DFT results

Formula; Symmetry; expt.; Functional; Result
Na2N2O3; P-1, no. 2; -; HSE; computed band gap 4.21 eV
InGa2N3; Cc, no. 9; -; r²SCANh, of the electrons alone, at long wavelengths; "birefringence 0.033; refractive index 2.398"
Li4Ti3S8; R-3m, no. 166; -; r²SCAN; net magnetic moment 0.00 μB/atom
HfCo5; P6/mmm, no. 191; -; r²SCAN; volume 12.7 Å³/atom
La2MnHfO6; P21/c; -; r²SCAN+U; formation energy -3.51 eV/atom
Rb2Hg6S7; P42nm, no. 102; Rb2Hg6S7 (phase not stated): band gap 1.55 eV; r²SCAN+rVV10; computed band gap 0.95 eV
RbLaIn4I8; P1, no. 1; -; DD-RSH-CAM with spin-orbit coupling; computed band gap 2.99 eV
Mg2Hg2Te3I2; I-4m2, no. 119; -; r²SCAN+rVV10; volume 36.4 Å³/atom